1. Ir(111) with adsorbed CCHCHC: rev-vdW-DF2 d_min(C–Ir), adsorbate C to surface Ir 2.00 Å, longest intra-adsorbate C-C bond length 1.49 Å, adsorbate C–H bond length 1.09 Å
2. CH2CCHC on the Al/Ir-terminated (110) surface of IrAl: rev-vdW-DF2 d_min(C–Ir), adsorbate C to surface Ir 2.02 Å, d_min(C–Al), adsorbate C to surface Al 2.02 Å, longest intra-adsorbate C-C bond length 1.49 Å, longest carbon-hydrogen bond length in the adsorbate 1.10 Å